Compound, System, Functional, Remark, Result
cyclo[CH2CH2CHCHCH]* on Ru(10-11), -, optB88-vdW//rev-vdW-DF2, the same calculation in rev-vdW-DF2 missed its lab check, E_form using CH4 gas and H2 gas as references 3.39 eV
Mo(cyclo[CCHCHCHCH])Cp adsorbed on Mo(111), -, RPBE//rev-vdW-DF2, the same calculation in rev-vdW-DF2 missed its lab check, formation energy w.r.t. Mo(s) + CH4(g) + H2(g) 11.29 eV
low-density a-InGaZnO4 (5.24 g/cm³) with interstitial Cl, "at a site where it is a chloride anion at net charge -1, Cl bound to Zn neighbors at 2.37 and 2.53 Å, electron chemical potential at the CBM, μ_Cl = ½μ(Cl2)", DD-PBE0, a learned potential made the glass; not checked against measurements; one site in one model, formation energy of the defect in the -1 charge state -2.57 eV
Rh(acac) adsorbed on Rh(111) precovered with 2.5 I per nm², "1.57 nm² cell, acac: acetylacetonate", optB88-vdW//rev-vdW-DF2, the same calculation in rev-vdW-DF2 missed its lab check on clean surfaces, "formation energy relative to Rh(s), CH4(g), H2O(g) and H2(g) 5.04 eV"